Formula  Symmetry  Case  Theory  Remark  Density of states within about 0.4 eV of the Fermi level [states/eV per atom]
Ba2Bi  I4/mmm  Pb substituting for Bi, 1 in 10  GGA-PBEsol  doubtful: the average over energy may be far from the value at the Fermi level itself, and can even change the other way  0.602